Q: What does r²SCAN+U give for MnMo2O8 [P-1]?
A: The maximum local magnetic moment is 2.58 μ_B, the saturation magnetisation μ_0M_s is 0.00 T and the energy gain of the FM state over the most stable alternative spin configuration is -8 meV per magnetic atom.

Task: estimate the r²SCAN result for Cu2ZrF10 [P-6m2].
Answer: maximum local magnetic moment 1.23 μ_B and saturation magnetisation μ_0M_s 0.27 T

Task: estimate the r²SCAN result for Sr₂MnO₃F [I4mm].
Answer: maximum local magnetic moment 3.08 μ_B, saturation magnetisation μ_0M_s 0.00 T and energy gain of the FM state over the most stable alternative spin configuration -21 meV per magnetic atom

Task: estimate the PBE result for GdOBr [Pmmn].
Answer: maximum local magnetic moment 6.78 μ_B, saturation magnetisation μ_0M_s 0.00 T and energy gain of the FM state over the most stable alternative spin configuration -8 meV per magnetic atom

Task: estimate the PBE+U result for the iron chromium oxide FeCrO₃ [R3̄].
Answer: maximum local magnetic moment 3.81 μ_B, saturation magnetisation μ_0M_s 0.45 T and energy gain of the FM state over the most stable alternative spin configuration -137 meV per magnetic atom

Q: What does r²SCAN+U+rVV10 give for W2I3Cl3 [P-62m]?
A: The maximum local magnetic moment is 1.86 μ_B and the saturation magnetisation μ_0M_s is 0.00 T.

Q: What does r²SCAN give for the nickel palladium fluoride NiPdF₄ [P4̄2₁m]?
A: The maximum local magnetic moment is 1.69 μ_B, the saturation magnetisation μ_0M_s is 0.00 T and the energy gain of the FM state over the most stable alternative spin configuration is -58 meV per magnetic atom.

Task: estimate the r²SCAN result for the hafnium manganese silicide HfMn₂Si₂ [I4/mmm].
Answer: maximum local magnetic moment 2.26 μ_B, saturation magnetisation μ_0M_s 0.71 T, absolute value of the spin polarization at EF 10 % and energy gain of the FM state over the most stable alternative spin configuration 20.8 meV per magnetic atom

Task: estimate the r²SCAN+U result for the sodium manganese tungsten chloride NaMnWCl₆ [P312].
Answer: maximum local magnetic moment 4.51 μ_B, saturation magnetisation μ_0M_s 0.00 T and energy gain of the FM state over the most stable alternative spin configuration -1 meV per magnetic atom

Task: estimate the r²SCAN+U result for the lithium manganese oxide Li₃MnO₄ [Pmn2₁].
Answer: maximum local magnetic moment 1.58 μ_B, saturation magnetisation μ_0M_s 0.28 T and energy gain of the FM state over the most stable alternative spin configuration 1 meV per magnetic atom

Task: estimate the r²SCAN+U result for the nickel iron oxide NiFe₅O₈ [C2/m].
Answer: maximum local magnetic moment 3.97 μ_B and energy gain of the FM state over the most stable alternative spin configuration -197 meV per magnetic atom

Q: What does r²SCAN+U give for the cobalt iron aluminum oxide CoFeAlO₄ [Imma]?
A: The maximum local magnetic moment is 4.02 μ_B, the saturation magnetisation μ_0M_s is 1.32 T and the energy gain of the FM state over the most stable alternative spin configuration is 5 meV per magnetic atom.
When CoFeAlO4 (spinel, Fd-3m) is measured, the saturation moment per atom is 0.133 μB (0 K).